Simulation summary

Q: What does r²SCAN give for As on Si's site next to S on C's site in 4H-SiC [P63mc]?
A: The complex binding energy for As(Si)⁺ + S(C)²⁺ ⇌ (As(Si)–S(C))³⁺ (energy released on pairing) is -1.48 eV, the complex binding energy for As(Si)⁺ + S(C)⁺ ⇌ (As(Si)–S(C))²⁺ (energy released on pairing) is -0.32 eV and the complex binding energy for As(Si)⁺ + S(C)⁰ ⇌ (As(Si)–S(C))⁺ (energy released on pairing) is 0.96 eV.

Q: What does r2SCAN+rVV10 give for 1T-hafnium disulphide?
A: The calculated direct band gap is 2.18 eV and the bandgap calculated with spin–orbit coupling (SOC) is 1.32 eV.
In the lab, it shows a band gap of 1.9 eV.

Q: What does r²SCAN give for Mg on Hf's site next to Mg on Hf's site in monoclinic HfO2 [P21/c] (remark: Mg_Hf–Mg_Hf(-4) may not be converged)?
A: The complex binding energy for Mg(Hf)²⁻ + Mg(Hf)²⁻ ⇌ (Mg(Hf)–Mg(Hf))⁴⁻ (energy released on pairing) is -0.69 eV.

Task: estimate the HSE result for B on Si's site next to a vacancy of O in Si2N2O [Cmc21] (remark: shallow levels aren't counted).
Answer: highest stable charge state q_max 1 e and minimum stable defect charge q -1 e

Q: What does r2SCAN+rVV10 with HSE06 band edges give for a Sb-on-Al antisite defect (Sb(Al)) in cubic AlGa₃Sb₄ [P-43m] (at the defect's most favorable μ limit)?
A: The formation energy (EF = Eg/2) is 1.59 eV.

Task: estimate the r2SCAN+rVV10 result for the (131) surface of La6P5F [C2/m] (ending in La6P5F over La6P5F).
Answer: surface formation energy 0.82 J/m2

Q: What does r2SCAN+rVV10 with HSE06 band edges give for interstitial Se (Seᵢ) in spinel CdSc₂Se₄ (at the defect's most favorable μ limit)?
A: The energy of formation for net charge +2 with the electron chemical potential at the VBM is 1.31 eV, the energy of formation for net charge +1 with the electron chemical potential at the VBM is 1.08 eV and the energy of formation for net charge 0 with the electron chemical potential at the VBM is 1.29 eV.

Q: What does r²SCAN give for a (011)-oriented surface of monoclinic AgO₅TeV [P2₁/c] (outermost layer AgO, subsurface Te and O, from the bulk band edges)?
A: The ionization potential is 5.77 eV.

Q: What does r²SCAN give for a (110)-oriented surface of cubic In₃La [Pm-3m] (outermost layer half a layer of In, subsurface LaIn)?
A: The outward relaxation of surface In atoms relative to the slab center is -0.25 Å.

Task: estimate the r2SCAN+rVV10 result for a (001)-oriented surface of tetragonal CoLaSi [P4/nmm] (outermost layer La, subsurface Si).
Answer: atom-projected moment m of the Co atoms closest to the surface 0.83 μB

Q: What does r2SCAN+rVV10 with HSE06 band edges give for a Hf atom occupying a Cd lattice site (Hf(Cd)) in wurtzite cadmium selenide (remark: further charges may be stable)?
A: The (2+/+) charge transition level above the VBM is 1.52 eV, the (2+/+) charge transition level below the CBM is 0.07 eV, the (+/0) charge transition level above the VBM is 1.57 eV and the donor ionization energy (+/0) is 0.02 eV.

Q: What does r2SCAN with HSE06 band edges give for a Sn-on-Ti antisite defect (Sn(Ti)) in tetragonal O₄SnTi [I4₁md] (at the defect's most favorable μ limit) (remark: Its formation energy is below zero at every Fermi level, so either the crystal takes up this defect in bulk, or a competing phase that would limit it isn't listed)?
A: The formation energy (EF = Eg/2) is -0.20 eV.

Q: What does r²SCAN give for Hf on Zr's site next to La on Zr's site in monoclinic ZrO2 [P21/c]?
A: The energy of the lowest-lying structure found with net charge -1 and pair distance 4.56 Å, referenced to the closest pair is 0.02 eV.

Task: estimate the r2SCAN+rVV10 result for a disordered solid solution of Hg₀.₆₃₃Ti₀.₃₆₇Se [P1] (remark: The cell didn't keep the structure that is given, since its atoms moved up to 3.6 Å from their sites and it was strained by 6%, so its values are those of a distorted form).
Answer: average sphere-integrated spin moment magnitude per Ti atom 0.31 μB

Q: What does r²SCAN give for the (110) surface of MgZnO2 [Pmc21] (ending in MgZnO2 over MgZnO2)?
A: The outward relaxation of surface O atoms relative to the slab center is -0.05 Å, the outward relaxation of surface Zn atoms relative to the slab center is -0.35 Å and the outward relaxation of surface Mg atoms relative to the slab center is -0.17 Å.

Task: estimate the r²SCAN result for a (110)-oriented surface of cubic perovskite strontium hafnate (outermost layer half a layer of O, subsurface SrHfO, from the bulk band edges).
Answer: CBM depth below vacuum 1.95 eV

Task: estimate the r2SCAN+U result for a (010)-oriented surface of orthorhombic Ba₄FeO₈Ta [Cmmm] (outermost layer Ba₂O₂, subsurface FeTaO₄).
Answer: outward relaxation of surface Ba atoms relative to the slab center -0.01 Å and outward relaxation of surface O atoms relative to the slab center -0.03 Å

Q: What does r²SCAN give for a (100)-oriented surface of orthorhombic OsSm₃ [Pnma] (outermost layer 2 Sm, subsurface Os)?
A: The scalar surface stress ½ Tr f (positive if tensile) is 1.3 N/m.

Task: estimate the r²SCAN result for a single gold impurity atom in L12 scandium trialuminide (remark: it replaces Al; with a chemical potential of -0.33 eV for the replaced atom).
Answer: ΔH_sol (elemental solute reference) -1.05 eV

Q: What does r²SCAN give for monoclinic La₂O₄Zn [C2/m]?
A: The minimum Zn–O interatomic distance is 1.83 Å and the minimum La–O interatomic distance is 2.36 Å.

Task: estimate the r²SCAN result for a (20-1)-oriented surface of monoclinic Au₄HfIn [C2/m] (outermost layer half a layer of Au₂In, subsurface HfAu₂).
Answer: outward relaxation of surface Au atoms relative to the slab center -0.20 Å and outward relaxation of surface In atoms relative to the slab center -0.12 Å

Task: estimate the r²SCAN result for a (001)-oriented surface of tetragonal BPSi₂ [I-42d] (outermost layer half a layer of BP, subsurface 2 Si).
Answer: average surface energy 1.91 J/m2 and mean surface stress (fxx + fyy)/2 (tension positive) 2.0 N/m

Q: What does r2SCAN+U give for a (31-1)-oriented surface of monoclinic CoF₃ (cobalt(III) fluoride) [C2/c] (outermost layer 2 F, subsurface F, from the bulk band edges)?
A: The CBM depth below vacuum is 8.08 eV.

Q: What does r2SCAN with HSE06 band edges give for an Al-on-S antisite defect (Al(S)) in orthorhombic Al₄BaS₇ [Pmn2₁] (Wyckoff site 4b, x = 0.25, y = 0.17, z = 0.03, growth conditions minimizing the defect formation energy) (remark: further charges may be stable)?
A: The formation energy (EF = Eg/2) is 2.80 eV.